Computed values

Task: estimate the r2SCAN result for intermetallic Nb$_6$MoMn (space group I4/mmm, No. 139).
Answer: bulk elastic modulus 163 GPa

Task: estimate the r2SCAN result for the barium magnesium ruthenium oxide BaMgRu$_2$O$_8$ (space group P-3, No. 147).
Answer: bulk elastic modulus 24 GPa

Task: estimate the r2SCAN result for Zr3MnAl3Ge2 (space group P-62m).
Answer: bulk elastic modulus 123 GPa

Q: What does r2SCAN give for FeY$_6$Si$_2$S$_{14}$ (space group P3, No. 143)?
A: The bulk elastic modulus is 72 GPa.

Task: estimate the r2SCAN result for NiPd2Sn4 (space group R-3m).
Answer: bulk elastic modulus 106 GPa

Q: What does r2SCAN give for intermetallic Pd$_5$Ag$_4$Au (space group P4/mmm, No. 123)?
A: The bulk elastic modulus is 146 GPa.

Task: estimate the r2SCAN result for the gadolinium fluoride GdF$_3$ (space group Pnma, No. 62).
Answer: bulk elastic modulus 126 GPa

Task: estimate the r2SCAN result for the barium scandium plutonium oxide Ba$_2$ScPuO$_6$ (space group Fm-3m, No. 225).
Answer: bulk elastic modulus 139 GPa

Task: estimate the r2SCAN result for intermetallic Ca$_4$MgAg$_5$ (space group P4/mmm, No. 123).
Answer: bulk elastic modulus 44 GPa

Q: What does r2SCAN give for the scandium silicide ScSi$_3$ (space group Cmcm, No. 63)?
A: The bulk elastic modulus is 97 GPa.

Task: estimate the r2SCAN result for intermetallic Ca$_3$Au$_2$Zn$_4$ (space group C2/m, No. 12).
Answer: bulk elastic modulus 53 GPa

Q: What does r2SCAN give for intermetallic PrIrIn$_5$ (space group P4/mmm, No. 123)?
A: The bulk elastic modulus is 80 GPa.

Q: What does r2SCAN give for AgCaPO$_4$ (space group Cmcm, No. 63)?
A: The bulk elastic modulus is 103 GPa.

Q: What does r2SCAN+rVV10 give for GaPSe4 (space group P21/c)?
A: The bulk elastic modulus is 17 GPa.

Task: estimate the r2SCAN result for the barium rhodium silicide BaRh$_3$Si$_2$ (space group Imma, No. 74).
Answer: bulk elastic modulus 147 GPa

Q: What does r2SCAN give for intermetallic Sc$_2$PdSn (space group P2$_1$/m, No. 11)?
A: The bulk elastic modulus is 91 GPa.

Q: What does r2SCAN+rVV10 give for Ba4Sb2O (space group P21/m)?
A: The bulk elastic modulus is 24 GPa.

Task: estimate the r2SCAN+rVV10 result for CrTeI (space group Pmmn, No. 59).
Answer: bulk elastic modulus 25 GPa

Task: estimate the r2SCAN result for YMn3Pd12 (space group P4/mmm).
Answer: bulk elastic modulus 154 GPa

Q: What does r2SCAN+rVV10 give for the strontium lanthanum selenide SrLa$_4$Se$_5$ (space group I4/mmm, No. 139)?
A: The bulk elastic modulus is 69 GPa.

Task: estimate the r2SCAN result for Pd$_2$La$_2$GeSb (space group P-6m2, No. 187).
Answer: bulk elastic modulus 87 GPa

Task: estimate the r2SCAN result for the manganese cobalt gallium nitride Mn$_2$CoGaN (space group C2/m, No. 12).
Answer: bulk elastic modulus 136 GPa

Q: What does r2SCAN give for intermetallic NiAuZn (space group P2$_1$/m, No. 11)?
A: The bulk elastic modulus is 150 GPa.

Q: What does r2SCAN give for CaZrIr (space group P4/nmm)?
A: The bulk elastic modulus is 74 GPa.

Q: What does r2SCAN+U give for the vanadium oxide V$_6$O$_{13}$ (space group C2/m, No. 12)?
A: The bulk elastic modulus is 177 GPa.

Q: What does r2SCAN+rVV10 give for the strontium palladium silicide Sr$_2$PdSi (space group R3m, No. 160)?
A: The bulk elastic modulus is 26 GPa.

Task: estimate the r2SCAN result for intermetallic SrPb (space group Cmcm, No. 63).
Answer: bulk elastic modulus 32 GPa

Task: estimate the r2SCAN+U result for ZnV$_4$P$_6$O$_{24}$ (space group P-1, No. 2).
Answer: bulk elastic modulus 106 GPa

Task: estimate the r2SCAN result for the calcium nickel palladium silicide CaNiPdSi$_2$ (space group I-4m2, No. 119).
Answer: bulk elastic modulus 115 GPa

Q: What does r2SCAN give for BaSiF$_6$ (space group Fm-3m, No. 225)?
A: The bulk elastic modulus is 48 GPa.

Task: estimate the r2SCAN result for BaY2CuO5 (space group Pnma).
Answer: bulk elastic modulus 132 GPa

Q: What does r2SCAN give for the praseodymium chromium boride PrCr$_2$B$_6$ (space group Immm, No. 71)?
A: The bulk elastic modulus is 200 GPa.